Simulation summary

Calculations on valence-band holes in trigonal In2S [P31m, #157] with HSE06 + spin-orbit coupling yield an absolute Seebeck coefficient S(T = 300 K) at doping level N = 1e+18 cm⁻³ of 63 uV/K, an absolute Seebeck coefficient S(T = 300 K) at doping level N = 1e+19 cm⁻³ of 63 uV/K, an absolute Seebeck coefficient S(T = 300 K) at doping level N = 1e+20 cm⁻³ of 61 uV/K and an absolute Seebeck coefficient S(T = 300 K) at doping level N = 1e+21 cm⁻³ of 26 uV/K.
Calculations on negative charge carriers (e⁻) in orthorhombic SiO2 [C2221, #20] with HSE06 + spin-orbit coupling yield an absolute Seebeck coefficient S(T = 300 K) at doping level N = 1e+18 cm⁻³ of -417 uV/K, an absolute Seebeck coefficient S(T = 300 K) at doping level N = 1e+19 cm⁻³ of -225 uV/K and an absolute Seebeck coefficient S(T = 300 K) at doping level N = 1e+20 cm⁻³ of -74 uV/K.
Calculations on negative charge carriers (e⁻) in rhombohedral Al3O3N [R-3m, #166] with HSE06 + spin-orbit coupling yield an absolute Seebeck coefficient S(T = 300 K) at doping level N = 1e+18 cm⁻³ of -368 uV/K, an absolute Seebeck coefficient S(T = 300 K) at doping level N = 1e+19 cm⁻³ of -181 uV/K and an absolute Seebeck coefficient S(T = 300 K) at doping level N = 1e+20 cm⁻³ of -53 uV/K.
Calculations on valence-band holes in tetragonal CaPtSi3 [I4mm, #107] with r²SCAN + spin-orbit coupling (remark: The undoped crystal's own electrons and holes change the coefficient by 10 μV/K or more up to 10²¹ per cm³ at 300 K, up to 10²¹ at 600 K and up to 10²¹ at 900 K, and the second set's often at heavier doping and lower temperature too. Those values, of which some even have their sign reversed, hang on the overlap, and on giving electrons and holes the same relaxation time) yield an absolute Seebeck coefficient S(T = 300 K) at doping level N = 1e+18 cm⁻³ of -1 uV/K, an absolute Seebeck coefficient S(T = 300 K) at doping level N = 1e+19 cm⁻³ of -1 uV/K, an absolute Seebeck coefficient S(T = 300 K) at doping level N = 1e+20 cm⁻³ of -1 uV/K and an absolute Seebeck coefficient S(T = 300 K) at doping level N = 1e+21 cm⁻³ of -1 uV/K.
Calculations on electrons in Ba5PtSe4 [I4/mmm] with HSE06 + spin-orbit coupling yield an absolute Seebeck coefficient S(T = 300 K) at doping level N = 1e+18 cm⁻³ of -464 uV/K, an absolute Seebeck coefficient S(T = 300 K) at doping level N = 1e+19 cm⁻³ of -266 uV/K and an absolute Seebeck coefficient S(T = 300 K) at doping level N = 1e+20 cm⁻³ of -80 uV/K.
Calculations on holes in Cd5(BO3)3F [Cm] with HSE06 + spin-orbit coupling (remark: The holes are so heavy that they may hop rather than move in bands, which the calculation assumes) yield an absolute Seebeck coefficient S(T = 300 K) at doping level N = 1e+18 cm⁻³ of 766 uV/K, an absolute Seebeck coefficient S(T = 300 K) at doping level N = 1e+19 cm⁻³ of 568 uV/K, an absolute Seebeck coefficient S(T = 300 K) at doping level N = 1e+20 cm⁻³ of 370 uV/K and an absolute Seebeck coefficient S(T = 300 K) at doping level N = 1e+21 cm⁻³ of 171 uV/K.
With r²SCAN + spin-orbit coupling, we obtain for valence-band holes in rhombohedral BaTi4(PO4)6 [R-3, #148] (remark: The holes are so heavy that they may hop rather than move in bands, which the calculation assumes) an absolute Seebeck coefficient S(T = 300 K) at doping level N = 1e+18 cm⁻³ of 781 uV/K, an absolute Seebeck coefficient S(T = 300 K) at doping level N = 1e+19 cm⁻³ of 582 uV/K, an absolute Seebeck coefficient S(T = 300 K) at doping level N = 1e+20 cm⁻³ of 384 uV/K and an absolute Seebeck coefficient S(T = 300 K) at doping level N = 1e+21 cm⁻³ of 184 uV/K.
Calculations on valence-band holes in tetragonal HgCd3Te4 [P-4m2, #115] with r²SCAN + spin-orbit coupling (remark: The undoped crystal's own electrons and holes change the coefficient by 10 μV/K or more up to 10¹⁸ per cm³ at 600 K and up to 10¹⁹ at 900 K, and the second set's often at heavier doping and lower temperature too. Those values, of which some even have their sign reversed, hang on the gap, and on giving electrons and holes the same relaxation time. r2SCAN usually makes a gap too narrow. HSE06 gives these bands a gap of 0.84 eV) yield an absolute Seebeck coefficient S(T = 300 K) at doping level N = 1e+18 cm⁻³ of 458 uV/K, an absolute Seebeck coefficient S(T = 300 K) at doping level N = 1e+19 cm⁻³ of 264 uV/K, an absolute Seebeck coefficient S(T = 300 K) at doping level N = 1e+20 cm⁻³ of 101 uV/K and an absolute Seebeck coefficient S(T = 300 K) at doping level N = 1e+21 cm⁻³ of 35 uV/K.
Calculations on holes in ZnIn3AsTe4 [P1] with r²SCAN + spin-orbit coupling (remark: The undoped crystal's own electrons and holes change the coefficient by 10 μV/K or more up to 10¹⁸ per cm³ at 900 K, and the second set's often at heavier doping and lower temperature too. Those values hang on the gap, and on giving electrons and holes the same relaxation time. r2SCAN usually makes a gap too narrow. HSE06 gives these bands a gap of 1.20 eV) yield an absolute Seebeck coefficient S(T = 300 K) at doping level N = 1e+18 cm⁻³ of 446 uV/K, an absolute Seebeck coefficient S(T = 300 K) at doping level N = 1e+19 cm⁻³ of 259 uV/K, an absolute Seebeck coefficient S(T = 300 K) at doping level N = 1e+20 cm⁻³ of 104 uV/K and an absolute Seebeck coefficient S(T = 300 K) at doping level N = 1e+21 cm⁻³ of 30 uV/K.
Calculations on electrons in YbCdSn [P-62m] with r²SCAN + spin-orbit coupling (remark: The undoped crystal's own electrons and holes change the coefficient by 10 μV/K or more up to 10²⁰ per cm³ at 300 K, up to 10²¹ at 600 K and up to 10²¹ at 900 K, and the second set's often at heavier doping and lower temperature too. Those values hang on the overlap, and on giving electrons and holes the same relaxation time. r2SCAN can close a real gap) yield an absolute Seebeck coefficient S(T = 300 K) at doping level N = 1e+18 cm⁻³ of -144 uV/K, an absolute Seebeck coefficient S(T = 300 K) at doping level N = 1e+19 cm⁻³ of -144 uV/K, an absolute Seebeck coefficient S(T = 300 K) at doping level N = 1e+20 cm⁻³ of -142 uV/K and an absolute Seebeck coefficient S(T = 300 K) at doping level N = 1e+21 cm⁻³ of -91 uV/K.
Calculations on negative charge carriers (e⁻) in triclinic Sn5O2(PO4)2 [P-1, #2] with r²SCAN + spin-orbit coupling yield an absolute Seebeck coefficient S(T = 300 K) at doping level N = 1e+18 cm⁻³ of -508 uV/K, an absolute Seebeck coefficient S(T = 300 K) at doping level N = 1e+19 cm⁻³ of -310 uV/K, an absolute Seebeck coefficient S(T = 300 K) at doping level N = 1e+20 cm⁻³ of -117 uV/K and an absolute Seebeck coefficient S(T = 300 K) at doping level N = 1e+21 cm⁻³ of -33 uV/K.
Calculations on negative charge carriers (e⁻) in triclinic Sr3Si2B6O16 [P-1, #2] with HSE06 + spin-orbit coupling yield an absolute Seebeck coefficient S(T = 300 K) at doping level N = 1e+18 cm⁻³ of -408 uV/K, an absolute Seebeck coefficient S(T = 300 K) at doping level N = 1e+19 cm⁻³ of -217 uV/K, an absolute Seebeck coefficient S(T = 300 K) at doping level N = 1e+20 cm⁻³ of -73 uV/K and an absolute Seebeck coefficient S(T = 300 K) at doping level N = 1e+21 cm⁻³ of -32 uV/K.